- orthorhombic Sb2Se3 (Pnma), point defect I_Se, Wyckoff position 4c, coordinated by 3 Sb at an average distance of 2.76 Å: r2SCAN+rVV10 Bader charge of the I atom (defect charge +1) -0.37 e, Bader charge of the I atom (defect charge -1) -0.41 e